compound, system, functional, remark, result
amorphous InZnO_x (In/Zn = 1/2), "In atom (neighbours O at 2.09, 2.13, 2.20, 2.25, 2.27 and 2.32 Å; nearest metal Zn at 2.95 Å), sample 5, generated by quenching, no defect introduced", LAK ΔSCF on r²SCAN geometries, not checked against measurements; a learned potential made the glass, core-level In 3d binding-energy shift (relative to its element's mean in the defect-free film) -0.19 eV
melt-quenched amorphous InGaZnO4 (quench rate 3 K/ps), "In atom (neighbours O at 2.03, 2.10, 2.10, 2.29 and 2.36 Å; nearest metal Zn at 3.08 Å; 2.25 Å from the defect) at an O vacancy (charge +2; the missing O was bonded to 1 In and 1 Ga; nearest metals In at 2.3 Å, Zn at 2.9 Å, Ga at 3.1 Å, In at 3.2 Å and In at 3.3 Å)", r²SCAN ΔSCF, "not checked against measurements; a learned potential made the glass; includes a lasting rearrangement of the glass; without the cell's charged background, about 0.2 eV higher per unit of positive charge", core-level In 3d binding-energy shift (relative to its element's mean in the defect-free film) 0.65 eV
amorphous In-Ga-Zn oxide (In:Ga:Zn = 5:1:6), "In atom (with a share of the trapped electrons; neighbours O at 2.15, 2.17, 2.24 and 2.49 Å; nearest metal Zn at 2.72 Å; 3.1 Å from the defect) at interstitial H (charge -1; as a hydroxyl; nearest metals Zn at 2.4 Å, Zn at 2.4 Å, In at 2.6 Å, In at 2.7 Å and Ga at 3.1 Å)", LAK ΔSCF on r²SCAN geometries, "not checked against measurements; a learned potential made the glass; it may ionize in a larger cell; metals trap two of the electrons, and in HSE06 such forms are almost never as stable as charge +1; without the cell's charged background, about 0.2 eV higher per unit of positive charge", core-level In 3d binding-energy shift (relative to its element's mean in the defect-free film) -0.58 eV
amorphous InGaO_x (In/Ga = 1/1), "In atom (neighbours O at 2.08, 2.08, 2.13, 2.19 and 2.23 Å; nearest metal Ga at 3.00 Å; 2.73 Å from the defect) at interstitial H (charge +1; as a hydroxyl; nearest metals Ga at 2.3 Å, Ga at 2.5 Å, In at 2.7 Å, In at 2.8 Å and Ga at 3.3 Å)", LAK ΔSCF on r²SCAN geometries, "not checked against measurements; a learned potential made the glass; includes a lasting rearrangement of the glass; without the cell's charged background, about 0.2 eV higher per unit of positive charge", core-level In 3d binding-energy shift (relative to its element's mean in the defect-free film) 0.42 eV
amorphous In-Ga-Zn oxide (In:Ga:Zn = 3:1:2), "In atom (neighbours O at 2.05, 2.16, 2.23 and 2.23 Å; H at 1.87 Å; nearest metal Zn at 3.13 Å; 1.87 Å from the defect) at an O vacancy with one H 3.6 Å away (charge -1; as H on metal; the missing O was bonded to 3 In and 1 Ga; the metals nearest to the vacant site are Zn at 1.5 Å, Ga at 1.6 Å, In at 2.5 Å, Zn at 2.8 Å and Zn at 3.5 Å)", HSE06 ΔSCF on r²SCAN geometries, "not checked against measurements; a learned potential made the glass; it may ionize in a larger cell; metals trap two of the electrons, and in HSE06 such forms are almost never as stable as charge +1; without the cell's charged background, about 0.2 eV higher per unit of positive charge", core-level In 3d binding-energy shift (relative to its element's mean in the defect-free film) -0.08 eV
amorphous In-Ga oxide (In:Ga = 2:1), "In atom (neighbours O at 2.14, 2.14, 2.15, 2.17, 2.21 and 2.44 Å; nearest metal Ga at 3.18 Å; 2.62 Å from the defect) at interstitial H (charge +1; as a hydroxyl; nearest metals In at 2.5 Å, In at 2.6 Å, In at 2.8 Å, Ga at 2.8 Å and In at 3.1 Å)", HSE06 ΔSCF on r²SCAN geometries, "not checked against measurements; a learned potential made the glass; without the cell's charged background, about 0.2 eV higher per unit of positive charge", core-level In 3d binding-energy shift (relative to its element's mean in the defect-free film) 0.01 eV
amorphous HfO2 film on amorphous InGaZnO4, In atom (bonded to 3 O at 2.30 to 2.34 Å; 2.8 Å from the defect's centre; 0.1 Å into the amorphous InGaZnO4 from the interface) at an O vacancy (charge 0; 1.9 Å into the amorphous HfO2 from the interface) in a stack, PBEsol ΔSCF on HSE06 geometries, atoms' shifts narrowly missed their lab check; one small model of the interface; includes a wider rearrangement of the stack; atoms move off their sites; the carrier is trapped on other atoms nearby, core-level In 3d binding-energy shift (relative to the mean line inside the amorphous InGaZnO4 without the defect) -0.75 eV; initial-state part of the In 3d shift (relative to the mean line inside the amorphous InGaZnO4 without the defect) -0.23 eV; final-state (screening) part of the In 3d shift (relative to the mean line inside the amorphous InGaZnO4 without the defect) -0.52 eV
amorphous InZnO_x (In/Zn = 1/1), "In atom (neighbours O at 2.05, 2.11, 2.12, 2.22 and 2.41 Å; nearest metal Zn at 3.01 Å; 2.38 Å from the defect) at interstitial H (charge +1; as a hydroxyl; nearest metals In at 2.4 Å, Zn at 2.4 Å, In at 2.7 Å, Zn at 2.7 Å and In at 2.7 Å)", LAK ΔSCF on r²SCAN geometries, "not checked against measurements; a learned potential made the glass; without the cell's charged background, about 0.2 eV higher per unit of positive charge", core-level In 3d binding-energy shift (relative to its element's mean in the defect-free film) 0.30 eV
amorphous InGaZnO_x (In/Ga/Zn molar ratio 1/1/4), "In atom (with a share of the trapped electrons; neighbours O at 2.08, 2.09 and 2.12 Å; nearest metal In at 2.77 Å; 3.54 Å from the defect) at interstitial H (charge -1; as a hydroxyl; nearest metals Zn at 2.5 Å, Zn at 2.5 Å, In at 2.7 Å, Zn at 2.7 Å and Zn at 2.8 Å)", LAK ΔSCF on r²SCAN geometries, "not checked against measurements; a learned potential made the glass; metals trap two of the electrons, and in HSE06 such forms are almost never as stable as charge +1; includes a lasting rearrangement of the glass; without the cell's charged background, about 0.2 eV higher per unit of positive charge", core-level In 3d binding-energy shift (relative to its element's mean in the defect-free film) -0.27 eV
amorphous InZnO_x (In/Zn = 5/1), "In atom (neighbours O at 2.09, 2.14, 2.19 and 2.30 Å; H at 1.75 Å; nearest metal Zn at 3.22 Å; 1.75 Å from the defect) at an O vacancy holding two H (charge 0; as two H on metals; the missing O was bonded to 3 In; nearest metals In at 2.0 Å, In at 2.3 Å, In at 2.5 Å, Zn at 2.9 Å and In at 3.4 Å)", LAK ΔSCF on r²SCAN geometries, not checked against measurements; a learned potential made the glass, core-level In 3d binding-energy shift (relative to its element's mean in the defect-free film) 0.13 eV
amorphous InGaZnO_x (In/Ga/Zn molar ratio 10/1/1), "In atom (with a share of the trapped electrons; neighbours O at 2.04, 2.29, 2.41 and 2.55 Å; nearest metal In at 2.98 Å; 2.51 Å from the defect) at interstitial H (charge -1; as a hydroxyl; nearest metals In at 2.5 Å, In at 2.6 Å, In at 2.7 Å, In at 2.7 Å and In at 3.0 Å)", LAK ΔSCF on r²SCAN geometries, "not checked against measurements; a learned potential made the glass; it may ionize in a larger cell; metals trap two of the electrons, and in HSE06 such forms are almost never as stable as charge +1; includes a lasting rearrangement of the glass; without the cell's charged background, about 0.2 eV higher per unit of positive charge", core-level In 3d binding-energy shift (relative to its element's mean in the defect-free film) -0.15 eV
amorphous InGaZnO_x (In/Ga/Zn molar ratio 1/3/2), "In atom (with a share of the trapped electrons; neighbours O at 2.15, 2.26, 2.30, 2.37 and 2.62 Å; nearest metal In at 2.90 Å; 2.84 Å from the defect) at interstitial H (charge -1; as a hydroxyl; nearest metals Zn at 2.6 Å, Zn at 2.7 Å, Ga at 2.7 Å, In at 2.8 Å and Ga at 2.9 Å)", r²SCAN ΔSCF, "not checked against measurements; a learned potential made the glass; metals trap two of the electrons, and in HSE06 such forms are almost never as stable as charge +1; without the cell's charged background, about 0.2 eV higher per unit of positive charge", core-level In 3d binding-energy shift (relative to its element's mean in the defect-free film) 0.10 eV
a-In2O3, "In atom (with a share of the trapped electrons; neighbours O at 2.07, 2.15 and 2.27 Å; nearest metal In at 2.75 Å; 3.99 Å from the defect) at interstitial H (charge -1; as a hydroxyl; nearest metals In at 2.6 Å, In at 2.7 Å, In at 2.7 Å, In at 2.9 Å and In at 2.9 Å)", LAK ΔSCF on r²SCAN geometries, "not checked against measurements; a learned potential made the glass; metals trap two of the electrons, and in HSE06 such forms are almost never as stable as charge +1; includes a lasting rearrangement of the glass; without the cell's charged background, about 0.2 eV higher per unit of positive charge", core-level In 3d binding-energy shift (relative to its element's mean in the defect-free film) -0.13 eV
amorphous InGaZnO_x (In/Ga/Zn molar ratio 1/1/2), "In atom (neighbours O at 2.07, 2.11, 2.19 and 2.26 Å; H at 1.80 and 2.44 Å; nearest metal Zn at 3.07 Å; 1.8 Å from the defect) at an O vacancy holding two H (charge 0; as two H on metals; the missing O was bonded to 1 In, 1 Ga and 2 Zn; nearest metals In at 2.1 Å, Zn at 2.1 Å, Zn at 2.1 Å, Ga at 2.5 Å and Zn at 3.4 Å)", HSE06 ΔSCF on r²SCAN geometries, not checked against measurements; a learned potential made the glass, core-level In 3d binding-energy shift (relative to its element's mean in the defect-free film) 0.14 eV
amorphous InGaZnO_x (In/Ga/Zn molar ratio 2/3/1), "In atom (neighbours O at 2.01, 2.07, 2.07, 2.24 and 2.44 Å; nearest metal Ga at 3.05 Å; 2.74 Å from the defect) at interstitial H (charge +1; as a hydroxyl; nearest metals Zn at 2.5 Å, Ga at 2.6 Å, In at 2.6 Å, In at 2.7 Å and In at 2.7 Å)", LAK ΔSCF on r²SCAN geometries, "not checked against measurements; a learned potential made the glass; without the cell's charged background, about 0.2 eV higher per unit of positive charge", core-level In 3d binding-energy shift (relative to its element's mean in the defect-free film) 0.16 eV
amorphous InGaZnO_x (In/Ga/Zn molar ratio 2/1/2), "In atom (with a share of the trapped electrons; neighbours O at 2.16, 2.27, 2.27 and 2.36 Å; nearest metal In at 3.04 Å; 1.6 Å from the defect) at an O vacancy with one H 2.3 Å away (charge -1; as H on metal; the missing O was bonded to 2 In and 1 Zn; the metals nearest to the vacant site are In at 1.6 Å, In at 1.8 Å, Zn at 2.3 Å, Zn at 2.8 Å and Zn at 3.3 Å)", r²SCAN ΔSCF, "not checked against measurements; a learned potential made the glass; metals trap two of the electrons, and in HSE06 such forms are almost never as stable as charge +1; without the cell's charged background, about 0.2 eV higher per unit of positive charge", core-level In 3d binding-energy shift (relative to its element's mean in the defect-free film) -0.06 eV
amorphous InGaZnO_x (In/Ga/Zn molar ratio 3/2/1), "In atom (with a share of the trapped electrons; neighbours O at 2.16, 2.16, 2.20 and 2.29 Å; nearest metal Ga at 2.91 Å; 1.46 Å from the defect) at an O vacancy (charge 0; the missing O was bonded to 2 In and 1 Ga; nearest metals In at 1.5 Å, In at 1.8 Å, Ga at 2.2 Å, In at 3.6 Å and Ga at 3.7 Å)", LAK ΔSCF on r²SCAN geometries, not checked against measurements; a learned potential made the glass; the structure isn't a minimum in HSE06, core-level In 3d binding-energy shift (relative to its element's mean in the defect-free film) -0.31 eV
amorphous InGaZnO_x (In/Ga/Zn molar ratio 3/1/1), "In atom (with a share of the trapped electrons; neighbours O at 2.22, 2.25, 2.29 and 2.44 Å; nearest metal Ga at 2.60 Å; 2.46 Å from the defect) at an O vacancy holding one H (charge -1; as H on metal; the missing O was bonded to 4 In; nearest metals In at 2.2 Å, In at 2.3 Å, In at 2.5 Å, In at 2.6 Å and Ga at 3.5 Å)", r²SCAN ΔSCF, "not checked against measurements; a learned potential made the glass; it may ionize in a larger cell; metals trap two of the electrons, and in HSE06 such forms are almost never as stable as charge +1; without the cell's charged background, about 0.2 eV higher per unit of positive charge", core-level In 3d binding-energy shift (relative to its element's mean in the defect-free film) -0.16 eV
amorphous Al2O3 on amorphous In3GaZn2O8, In atom (bonded to 4 O at 2.06 to 2.35 Å and 1 C at 2.17 Å; bonded to the added C; 0.8 Å into the amorphous In3GaZn2O8 from the interface) at C on O's site with added H (charge +5; 0.7 Å into the amorphous In3GaZn2O8 from the interface) in a stack, HSE06 ΔSCF, atoms' shifts narrowly missed their lab check; one small model of the interface; includes a wider rearrangement of the stack; an unsure alignment; atoms move off their sites, core-level In 3d binding-energy shift (relative to the same atom without the defect) 0.47 eV
amorphous InGaO_x (In/Ga = 3/1), nearest metal to an H on metal at interstitial H (charge -1), r²SCAN ΔSCF, "not checked against measurements; a learned potential made the glass; without the cell's charged background, about 0.2 eV higher per unit of positive charge; some sites may ionize in a larger cell; some sites aren't minima in HSE06; some sites include a lasting rearrangement of the glass; most sites probably have a lower form", "core-level In 3d binding-energy shift (relative to its element's mean in the defect-free film, mean over 26 sites where that is In) -0.21 eV; core-level In 3d binding-energy shift (relative to its element's mean in the defect-free film, lowest of 26 sites where that is In) -0.63 eV; core-level In 3d binding-energy shift (relative to its element's mean in the defect-free film, highest of 26 sites where that is In) 0.22 eV; core-level In 3d binding-energy shift (relative to its element's mean in the defect-free film, mean over the 10 sites where it's bonded to 4 O and 1 H) -0.01 eV; core-level In 3d binding-energy shift (relative to its element's mean in the defect-free film, mean over the 14 sites where it's bonded to 5 O and 1 H) -0.36 eV"